Calculated properties

DFT-r2SCAN predicts that the neutral Hf vacancy (site 3 of 3) in Ti2Hf5C7 in No. 2 (42-site supercell) has a D(E) averaged from about 0.4 eV below to about 0.4 eV above EF of 0.237 states/eV per atom.
DFT-r2SCAN predicts that GaRhSr (100) in No. 129 (17.4 Å slab) has an E_vac − EF of 2.90 eV.